Calculated properties

amorphous InGaZnO4 (cooled at 270 K/ps), O atom (bonded to 1 In, 1 Ga and 1 Zn at 1.83 to 2.11 Å), defect-free, quenched sample 1 by r2SCAN (remark: such values missed their lab check; a learned potential made the glass) -> NQCC C_Q for ¹⁷O 5.11 MHz, electric-field-gradient (EFG) asymmetry η 0.61